{"formula": "Fd-3m Mg2GeO4 (111) on top of Pbcn CaNb2O6 (100)", "xc": "r2SCAN+rVV10", "work of separation [J/m^2]": 2.60, "minimum interfacial distance [Å]": 2.00, "dipole potential step across the interface [eV]": 3.15}
{"formula": "R3m CsGeI3 (11-20) on top of Pm-3m K3AuO (110)", "xc": "r2SCAN+rVV10", "work of separation [J/m^2]": 0.219, "minimum interfacial distance [Å]": 3.33, "dipole potential step across the interface [eV]": 2.34}
{"formula": "I4/mmm NbGa3 (001) on top of Pnma NaMgF3 (010)", "xc": "r2SCAN+rVV10", "remark": "this method failed a lab check: work of separation", "work of separation [J/m^2]": 0.704}
{"formula": "I4/mmm In (001) on top of I4/mcm W5Si3 (110), coincidence cell 4", "xc": "r2SCAN+rVV10", "work of separation [J/m^2]": 2.39, "minimum interfacial distance [Å]": 2.67, "ΔΦ (In relative to W5Si3) [eV]": -0.624}
{"formula": "Fm-3m Pt (111) on top of P42/mnm TiO2 (101), coincidence cell 2", "xc": "r2SCAN+rVV10", "remark": "this method failed a lab check: work of separation", "work of separation [J/m^2]": 1.42}
{"formula": "Pm-3n W (100) on top of I222 Ag2BaSnS4 (001)", "xc": "r2SCAN+rVV10", "remark": "this method failed a lab check: work of separation", "work of separation [J/m^2]": 2.53}
{"formula": "I4/mmm Rb2HgO2 (001) on top of Cc Ga2Se3 (010)", "xc": "r2SCAN+rVV10", "work of separation [J/m^2]": 0.211, "minimum interfacial distance [Å]": 3.43, "dipole potential step across the interface [eV]": -1.33}
{"formula": "P63/mmc La (0001) on top of F-43m BP (110), coincidence cell 3", "xc": "r2SCAN+rVV10", "remark": "this method failed a lab check: work of separation", "work of separation [J/m^2]": 2.60}
{"formula": "C2/c LuNbO4 (22-1) on top of Fm-3m HfO2 (111)", "xc": "r2SCAN+rVV10", "work of separation [J/m^2]": 2.67, "minimum interfacial distance [Å]": 1.93, "dipole potential step across the interface [eV]": -0.348}
{"formula": "Pnma PtSi (100) on top of Pmn21 Cu3AsS4 (010)", "xc": "r2SCAN+rVV10", "remark": "this method failed a lab check: work of separation", "work of separation [J/m^2]": 1.87}
{"formula": "Pm-3m BaSnO3 (110) on top of Fd-3m Ge (110), coincidence cell 2", "xc": "r2SCAN+rVV10", "work of separation [J/m^2]": 1.68, "minimum interfacial distance [Å]": 1.87, "dipole potential step across the interface [eV]": -0.0913}
{"formula": "Fd-3m TiW (110) [bcc (110)] on top of Pnma Ca3SiO (001)", "xc": "r2SCAN+rVV10", "remark": "this method failed a lab check: work of separation", "work of separation [J/m^2]": 1.55}
{"formula": "Fm-3m CaO (100) on top of P63mc CdS (10-10)", "xc": "r2SCAN+rVV10", "work of separation [J/m^2]": 0.714, "minimum interfacial distance [Å]": 2.29, "dipole potential step across the interface [eV]": -2.45}
{"formula": "C2/m SrBi2O4(100) on Pnma SnS(100)", "xc": "r2SCAN+rVV10", "work of separation [J/m^2]": 0.321, "minimum interfacial distance [Å]": 3.57, "dipole potential step across the interface [eV]": -0.259}
{"formula": "P213 RuSi (100) on top of P-3m1 La2O3 (0001)", "xc": "r2SCAN+rVV10", "work of separation [J/m^2]": 1.63, "minimum interfacial distance [Å]": 1.72, "dipole potential step across the interface [eV]": 1.38}
{"formula": "Pm-3m ThRh3 (111) on top of Fm-3m Au (111)", "xc": "r2SCAN+rVV10", "work of separation [J/m^2]": 3.17, "minimum interfacial distance [Å]": 2.80, "ΔΦ (ThRh3 relative to Au) [eV]": -1.22}